{"formula": "Hf2W2C3", "sg": "R-3m", "case": "+1.5% uniaxial strain along [0001], other dimensions held", "xc": "DFT-PBEsol", "density of states within about 0.2 eV of the Fermi level [states/eV per atom]": 0.473}
{"formula": "CaCu5-type LaNi5", "sg": "P6/mmm", "xc": "DFT-r2SCAN", "density of states within about 0.2 eV of the Fermi level [states/eV per atom]": 0.729, "spin polarisation near the Fermi level [%]": -57.02, "largest spin moment on one atom [μB]": 0.454}
{"formula": "rhombohedral Nb2CO", "sg": "R-3m, rhombohedral", "case": "+2% uniaxial strain along [1-100]", "xc": "rSCAN", "density of states within about 0.2 eV of the Fermi level [states/eV per atom]": 0.274, "mean Fermi velocity [10⁵ m/s]": 7.701}
{"formula": "trigonal Ga2InNAs2", "sg": "P3m1, trigonal", "xc": "DFT-PBEsol", "density of states within about 0.2 eV of the Fermi level [states/eV per atom]": 0.133}
{"formula": "orthorhombic W3Ti", "sg": "Ama2, orthorhombic", "xc": "DFT-r2SCAN", "density of states within about 0.2 eV of the Fermi level [states/eV per atom]": 0.843}
{"formula": "hcp magnesium", "case": "at 2 GPa", "xc": "RPBE+D3", "density of states within about 0.2 eV of the Fermi level [states/eV per atom]": 0.416}
{"formula": "orthorhombic WTa", "sg": "Cmmm, orthorhombic", "case": "-1.5% uniaxial strain along [010]", "xc": "DFT-r2SCAN", "density of states within about 0.2 eV of the Fermi level [states/eV per atom]": 0.768, "mean Fermi velocity [10⁵ m/s]": 6.272, "energy relative to the unstrained cell [meV/atom]": 1.936, "uniaxial stress, positive in tension [GPa]": -2.580}
{"formula": "orthorhombic Pt2CoFeB2", "sg": "Fmm2, orthorhombic", "xc": "revTPSS", "density of states within about 0.2 eV of the Fermi level [states/eV per atom]": 0.628, "spin polarisation near the Fermi level [%]": -38.44, "largest spin moment on one atom [μB]": 2.390}
{"formula": "orthorhombic Zn3PBi", "sg": "Pmm2, orthorhombic", "case": "+1.6% biaxial strain in the (001) plane", "xc": "WC", "density of states within about 0.2 eV of the Fermi level [states/eV per atom]": 0.227, "mean in-plane stress, positive in tension [GPa]": 0.706}
{"formula": "WP", "sg": "Fm-3m", "xc": "TPSS", "density of states within about 0.2 eV of the Fermi level [states/eV per atom]": 1.023, "mean Fermi velocity [10⁵ m/s]": 5.559}
{"formula": "GeSb2Se2Te2", "sg": "R-3m", "xc": "PBE+D3(BJ)", "density of states within about 0.2 eV of the Fermi level [states/eV per atom]": 0.439}
{"formula": "RuNi", "sg": "P2/m", "xc": "AM05", "density of states within about 0.2 eV of the Fermi level [states/eV per atom]": 1.408}
{"formula": "CuPt-ordered InAs0.5Sb0.5", "sg": "R3m, rhombohedral", "xc": "MS2", "remark": "doubtful", "density of states within about 0.2 eV of the Fermi level [states/eV per atom]": 0.022}
{"formula": "orthorhombic WZrHf2Si4", "sg": "Pmmm, orthorhombic", "case": "at 12 GPa", "xc": "rSCAN", "density of states within about 0.2 eV of the Fermi level [states/eV per atom]": 0.469}
{"formula": "orthorhombic ZnTa3", "sg": "Pmm2, orthorhombic", "xc": "DFT-r2SCAN", "density of states within about 0.2 eV of the Fermi level [states/eV per atom]": 0.823, "mean Fermi velocity [10⁵ m/s]": 3.166}
{"formula": "rhombohedral V2Ti2HfN5", "sg": "R-3m, rhombohedral", "case": "+0.8% uniaxial strain along [0001]", "xc": "DFT-r2SCAN", "density of states within about 0.2 eV of the Fermi level [states/eV per atom]": 0.493, "energy relative to the unstrained cell [meV/atom]": 0.687, "uniaxial stress, positive in tension [GPa]": 2.871}
{"formula": "CaCuO2", "sg": "P4/mmm", "xc": "SCAN", "density of states within about 0.2 eV of the Fermi level [states/eV per atom]": 0.171, "mean Fermi velocity [10⁵ m/s]": 6.867}
{"formula": "InAlPSb", "sg": "P3m1", "case": "-3% biaxial strain in the (11-20) plane", "xc": "DFT-PBE", "density of states within about 0.2 eV of the Fermi level [states/eV per atom]": 0.092, "energy relative to the unstrained cell [meV/atom]": 15.42, "mean in-plane stress, positive in tension [GPa]": -2.858}
{"formula": "hexagonal CuNi", "sg": "P-6m2, hexagonal", "xc": "DFT-r2SCAN", "remark": "doubtful", "density of states within about 0.2 eV of the Fermi level [states/eV per atom]": 0.746, "spin polarisation near the Fermi level [%]": -43.54, "largest spin moment on one atom [μB]": 0.293}
{"formula": "cubic AuCu3", "sg": "Pm-3m, cubic", "case": "on the lattice of Ag3Au", "xc": "DFT (LDA)", "density of states within about 0.2 eV of the Fermi level [states/eV per atom]": 0.329}
{"formula": "rhombohedral VTi3C2N2", "sg": "R-3m, rhombohedral", "case": "-0.8% uniaxial strain along [0001]", "xc": "DFT-PBE", "density of states within about 0.2 eV of the Fermi level [states/eV per atom]": 0.421, "energy relative to the unstrained cell [meV/atom]": 0.861, "uniaxial stress, positive in tension [GPa]": -3.523}
{"formula": "trigonal ordered SnSe0.5Te1.5", "sg": "P3m1, trigonal", "xc": "PBE+D3(BJ)", "density of states within about 0.2 eV of the Fermi level [states/eV per atom]": 0.538}
{"formula": "orthorhombic Nb2TaN3", "sg": "Amm2, orthorhombic", "xc": "DFT-PBE", "density of states within about 0.2 eV of the Fermi level [states/eV per atom]": 0.084}
{"formula": "PdNiSi2", "sg": "P21/m", "xc": "WC", "density of states within about 0.2 eV of the Fermi level [states/eV per atom]": 0.326}
{"formula": "rhombohedral CoRh", "sg": "R-3m, rhombohedral", "xc": "TPSS", "density of states within about 0.2 eV of the Fermi level [states/eV per atom]": 1.408, "mean Fermi velocity [10⁵ m/s]": 3.711, "spin polarisation near the Fermi level [%]": -28.54, "largest spin moment on one atom [μB]": 1.821}
{"formula": "Ni4GeSi3", "sg": "Pm", "xc": "DFT-PBE", "density of states within about 0.2 eV of the Fermi level [states/eV per atom]": 0.298}
{"formula": "hexagonal ordered Sn0.5Ge0.5", "sg": "P63/mmc, hexagonal", "xc": "LAK", "density of states within about 0.2 eV of the Fermi level [states/eV per atom]": 0.440}
{"formula": "ZrCl (zirconium monochloride)", "case": "isolated sheet, +1.6% biaxial strain in its plane", "xc": "DFT (LDA)", "remark": "doubtful", "density of states within about 0.2 eV of the Fermi level [states/eV per atom]": 0.214}
{"formula": "tetragonal RhNb", "sg": "P4/mmm, tetragonal", "xc": "DFT-PBE", "density of states within about 0.2 eV of the Fermi level [states/eV per atom]": 0.850, "mean Fermi velocity [10⁵ m/s]": 5.898}
{"formula": "tetragonal CuAuTi2", "sg": "P4mm, tetragonal", "xc": "WC", "density of states within about 0.2 eV of the Fermi level [states/eV per atom]": 0.554, "mean Fermi velocity [10⁵ m/s]": 3.915}
{"formula": "SrHg", "sg": "Pm-3m", "xc": "DFT-PBE", "density of states within about 0.2 eV of the Fermi level [states/eV per atom]": 0.659, "mean Fermi velocity [10⁵ m/s]": 6.135, "shear modulus (Hill average) [GPa]": 15.13, "Young's modulus (Hill average) [GPa]": 38.40, "elastic constant C11 [GPa]": 44.16, "elastic constant C12 [GPa]": 19.42}
{"formula": "monoclinic VZrC2", "sg": "C2/m, monoclinic", "xc": "DFT-PBE", "density of states within about 0.2 eV of the Fermi level [states/eV per atom]": 0.455}